Simulation summary

crystal, space group, case, functional, shortest Ag–Ag distance [Å], smallest separation between any silver atom and its nearest tungsten neighbour [Å], shortest W–W distance [Å]
W, Im-3m, "randomly placed Ag atoms on W sites, 6.0 per 100 lattice sites", GGA-PBEsol, 2.69, 2.73, 2.61